{"compound": "ruthenium (0001) surface with a quarter monolayer of oxygen adsorbed at hcp sites in a (2×2) pattern", "system": "reaction MeOH → OMe* + H* (dissociative adsorption), 1.01 nm² surface cell", "method": "r2SCAN+rVV10", "ZPE(TS) − ZPE(adsorbed state) [eV]": -0.13, "zero-point energy correction to the transition-state energy relative to the separated reactants [eV]": -0.05, "ZPE shift of the initial-state adsorption energy (before reaction) [eV]": 0.07, "zero-point vibrational energy (ZPVE) correction to the reaction energy of the product relative to the separated reactants [eV]": -0.02}
{"compound": "Ru(acac)3 adsorbed on β-Si3N4(0001) with 6.0 NH2 and 6.0 NH per nm²", "system": "molecularly adsorbed at 0.67 per nm²", "method": "r2SCAN+rVV10", "deformation energy of the substrate [eV]": 0.02, "E_def(adsorbate) [eV]": 0.06, "interaction energy (E_int) of the distorted fragments, adsorbate and surface [eV]": -1.06, "E_ads,nl (nonlocal dispersion part of the adsorption energy) [eV]": -0.63}
{"compound": "H-passivated GaN(0001), except at the reaction site", "system": "reaction NH3(g) + CH3* → NH2* + CH4(g) (exchange with a surface group; the molecule's H atom bonds to the surface group's C atom, and the rest of the molecule stays on the surface) at a surface B atom next to Ga, H-covered to 0.75 monolayer, next to an H-covered Ga, 1.05 nm² periodic surface cell", "method": "r2SCAN+rVV10", "remark": "not checked against measurements", "Ea (relative to the adsorbed state) [eV]": 1.95, "energy of the transition state above the separated reactants [eV]": 0.01, "reverse activation barrier measured from the adsorbed final state [eV]": 1.17}
{"compound": "alpha-quartz SiO₂", "space_group": "P3₂21", "system": "substitutional Ge impurity at the Si site paired with an O vacancy, charge -1, spin 1/2, about C1 symmetry, nucleus: Si with 4 O at 1.57 to 1.63 Å, 3.27 Å from the atom with the most spin", "method": "HSE06 hybrid DFT", "remark": "a lower, rearranged state exists; the isotropic part lacks core polarization", "smallest-magnitude principal value of the ²⁹Si hyperfine tensor [MHz]": -30.2, "²⁹Si principal hyperfine coupling constant (intermediate in magnitude) [MHz]": -30.4, "largest-magnitude principal component of A(²⁹Si) [MHz]": -37.8}
{"compound": "initially bare Si(100), with buckled dimers (p(2×2)), after adsorbing 10.2 F per nm²", "system": "1.18 nm² cell", "method": "HSE06//r2SCAN+rVV10", "remark": "a rebuilt layer, which a real surface needn't reach; r2SCAN+rVV10 missed its lab check on level shifts", "vacuum-referenced valence-band maximum (VBM) of the slab [eV]": -7.10, "conduction band minimum of the slab relative to vacuum [eV]": -5.39}
{"compound": "clean Mo(110) surface", "system": "reaction [C4H10O3P]* + Ru(tmm)(CO)3 → [C4H10O3P]Ru(tmm)(CO)2* + CO (Ru(tmm)(CO)3 = tricarbonyl(trimethylenemethane)ruthenium) at a full inhibitor layer of butylphosphonic acid (bound by BuPO3H2 → PC4H10O3* + ½ H2; 5.9 per nm²), in-plane cell area 1.54 nm², pressure of the gas 10 Pa", "method": "transition-state theory on r2SCAN+rVV10", "remark": "not checked against measurements; from a constrained structure, not a true saddle; the final products' energy is unknown; with estimated vibrations", "log10(r_net / s⁻¹) per site at 150 °C, competing reactions neglected": -88.0, "log10(r_net / s⁻¹) per site at 250 °C, competing reactions neglected": -71.8, "log10(r_net / s⁻¹) per site at 350 °C, competing reactions neglected": -60.7}
{"compound": "gas-phase reaction RhCp(vtms)(CO) → RhCp(vtms) + CO", "system": "vtms: vinyltrimethylsilane", "method": "ωB97M(2)//PBE0-D3(BJ)", "remark": "not checked against measurements", "BDE at 298 K [kJ/mol]": 167.0}
{"compound": "a-InGaZnO₄ functionalized with OH at 6.9 groups/nm²", "system": "Cl atom (in Cl3Ti; bonded to Ti, and to Ga of the surface) of the adsorbed product of the step O-H* + TiCl4 → O-TiCl3* + HCl, adsorbed at an areal density of 0.86/nm²", "method": "r2SCAN ΔSCF on r2SCAN+rVV10 geometries", "remark": "not checked against measurements; one small patch, and a learned potential made the glass; the surface is metastable, as it has a lower form; the product may have lower forms", "Cl 2p3/2 XPS chemical shift referenced to the Cl atom bonded to Ti in the free TiCl₄ molecule [eV]": -1.89, "Cl 2p3/2 initial-state shift vs. Ti-bound Cl in TiCl₄(g) [eV]": -0.95, "Cl 2p3/2 core-level shift minus its initial-state part, relative to Cl bonded to Ti in gas-phase TiCl₄ [eV]": -0.94}
{"compound": "amorphous multicomponent oxide with In, Ga and Zn cations in a mole ratio of 1:1:2", "system": "In atom (bonded to 6 O; 2.75 Å from the defect) at interstitial H (charge -1; as a hydroxyl; nearest metals Zn at 2.4 Å, Zn at 2.5 Å, In at 2.7 Å, Zn at 2.8 Å and Zn at 3.3 Å)", "method": "LAK on r2SCAN geometries", "remark": "such values missed their lab check, which had only other elements; a learned potential made the glass; metals trap two of the electrons, and in HSE06 such forms are almost never as stable as charge +1; includes a lasting rearrangement of the glass", "¹¹⁵In quadrupole coupling C_Q (eQV_zz/h) [MHz]": -195}
{"compound": "gas-phase dissociative electron attachment e⁻ + PH2Me → PHMe⁻ + H", "method": "B2GP-PLYP-D3(BJ)//ωB97X-D3(BJ)", "remark": "not checked against measurements", "0 K thermochemical threshold energy [eV]": 2.57}
{"compound": "a single Ti adatom on monolayer WSe2", "system": "unreacted with the surface", "method": "rev-vdW-DF2", "remark": "the same calculation in r2SCAN+rVV10 missed its lab check", "energy required to remove the adatom from the surface to vacuum as a free atom [eV]": 1.77}
{"compound": "Bi-doped SnO₂ (P42/mnm, 6.25% of Sn sites substituted, 1.7×10²¹ cm⁻³)", "system": "without spin-orbit coupling, periodic arrangement of neutral dopant atoms, undoped bulk r2SCAN cell dimensions", "method": "LAK on r2SCAN geometries", "remark": "not checked against measurements; its carriers are neither clearly free nor bound; the conduction band edge is ill-defined", "lowest majority-spin CBM sublevel shift (doped minus undoped) [eV]": -1.249, "spectral weight of the lowest-energy component of the split conduction band edge Ec for majority-spin electrons [%]": 51, "doping-induced shift of the second-lowest sublevel of the split conduction band edge (majority spin) [eV]": 0.869, "spectral weight of the second-lowest level into which the conduction band edge splits (majority spin) [%]": 47}
{"compound": "4H-SiC", "space_group": "P6₃mc", "system": "interstitial Rh, most favourable atomic arrangement for each defect charge", "method": "DD-r2SCAN", "remark": "not checked against measurements", "lowest eigenvalue of the elastic dipole tensor in charge state -1, with the Fermi level at the VBM (positive for lattice expansion) [eV]": 23.4, "intermediate principal value of the force dipole tensor (elastic dipole, positive for dilation of the crystal) in the -1 charge state, EF at the valence band top [eV]": 23.4, "largest principal elastic dipole component, q = -1, Fermi level referenced to and set at the VBM (positive sign for lattice dilation) [eV]": 28.0}
{"compound": "amorphous multicomponent oxide with In, Ga and Zn cations in a mole ratio of 2:1:3", "system": "O atom (bonded to 1 In and 2 Zn at 1.84 to 2.11 Å), quenched sample no. 2, free of defects", "method": "r2SCAN with semicore states", "remark": "such values missed their lab check; a learned potential made the glass", "¹⁷O NMR quadrupolar coupling parameter C_Q [MHz]": 4.03}
{"compound": "O vacancy with 2 added H atoms near the amorphous HfO₂/amorphous InGaZnO₄ interface", "system": "2.4 Å from interface 1 on the amorphous InGaZnO₄ side", "method": "r2SCAN meta-GGA", "remark": "one site in one model; includes a wider rearrangement of the stack; a lower structure may be missing; the passivant doesn't stay bonded at the defect; not checked against measurements", "passivation energy with respect to molecular H₂ for EF at midgap of amorphous InGaZnO₄ (exothermic < 0) [eV]": -3.20}
{"compound": "La₂CuGe₆", "space_group": "Amm2", "system": "r2SCAN-optimized geometry with lattice parameters b < a < c", "method": "r2SCAN with spin–orbit coupling + Boltzmann transport with a constant mean free path", "remark": "not checked against measurements", "three-axis-averaged transverse orbital Δρ/ρ(0) at Bℓ = 100 T nm (ℓ the mean free path) [%]": 3.7, "three-axis-averaged transverse orbital Δρ/ρ(0) at Bℓ = 1000 T nm (ℓ the mean free path) [%]": 94, "longitudinal orbital MR ratio [ρ(B) − ρ(0)]/ρ(0) at Bℓ = 100 T nm, three-axis mean [%]": 1.5, "longitudinal orbital MR ratio [ρ(B) − ρ(0)]/ρ(0) at Bℓ = 1000 T nm, three-axis mean [%]": 19}